First-principles data

At the r2SCAN level, Bi₂NbCaO₈ (space group Cmmm) shows a density of electronic states g(E) within roughly 0.4 eV on either side of the Fermi level of 0.155 states/eV per atom.